Computed values

Ir(111) surface with a 1/4 ML (2×2) oxygen overlayer in fcc hollow sites, surface Ir atom (bonded to H and 9 Ir, and to Al of the adsorbate; 1.2 Å below the adsorbate-free surface's top heavy atom; one of 2 alike) beside reacted AlH3(NMe3) (split into C3H11AlN (on Ir and O) and H (on Ir)), coverage = 0.98/nm2 / r2SCAN+rVV10 (remark: other products may be lower) / bond length Ir-H 1.62 Å / shortest bond length Ir-Ir 2.65 Å / longest bond length Ir-Ir 2.83 Å / bond length Ir-Al (to the adsorbate) 2.47 Å